{"compound": "RbRuF6", "space_group": "R-3m", "method": "r2SCAN", "Ru quadrupolar coupling magnitude [MHz]": 6.85, "highest ν_NQR(Ru) [MHz]": 2.05, "electric field gradient (EFG) V_zz at fluorine nuclei [×10²¹ V/m²]": 13.8, "F quadrupolar asymmetry parameter η_Q": 0.08}
{"compound": "NaZr2VF11", "space_group": "#12", "method": "r2SCAN+U", "Zr quadrupolar coupling magnitude [MHz]": 27.9, "highest ν_NQR(Zr) [MHz]": 7.55, "electric field gradient (EFG) V_zz at vanadium nuclei [×10²¹ V/m²]": 0.54, "V quadrupolar asymmetry parameter η_Q": 0.07, "V quadrupolar coupling magnitude [MHz]": 0.675, "highest ν_NQR(V) [MHz]": 0.145}